DFT results

HSE06-D3(BJ)//r²SCAN+rVV10 gives the reaction C11H19O2* + H2O → Hthd + OH* at a full inhibitor layer of 2,2,6,6-tetramethyl-3,5-heptanedione (enol) (bound by Hthd + OH* → C11H19O2* + H2O; 1.7 per nm²) on a-HfO2 (6.7 OH/nm²) (supercell area of 1.19 nm²) (remark: r2SCAN+rVV10 missed its lab check on layers' densities and losses; crowded by its periodic images; one patch of a glass that a learned potential made) an activation energy from the adsorbed state of 1.91 eV and an E_TS relative to the separated reactants of 0.89 eV. transition-state theory on r²SCAN+rVV10 gives (1,3-cyclohexadiene)(p-cymene)ruthenium adsorbed on a full inhibitor layer of acetic acid (bound by AcOH → C2H3O2* + ½ H2; 5.6 per nm²) on bare TiN(100) surface (at a gas pressure of 10 Pa, in a 1.78 nm² simulation cell) (remark: not checked against measurements; with estimated vibrations) a log10(equilibrium coverage) of the molecularly adsorbed species at 250 °C, as a fraction of sites and with reactions neglected of -9.4. transition-state theory on HSE06-D3(BJ)//r²SCAN+rVV10 gives tricarbonyl(trimethylenemethane)ruthenium adsorbed on a full inhibitor layer of (dimethylamino)trimethylsilane (bound by SiMe3(NMe2) → SiC3H9* + C2H6N*; 0.7 per nm²) on dehydrated amorphous SiO2 with 1.4 free OH groups per nm² and strained, exposed Si atoms (at a gas pressure of 10 Pa, in a 1.45 nm² simulation cell) (remark: not checked against measurements; one patch of a glass that a learned potential made; the slab has a lower form; with estimated vibrations) a log10(equilibrium coverage) of the molecularly adsorbed species at 250 °C, as a fraction of sites and with reactions neglected of -6.9.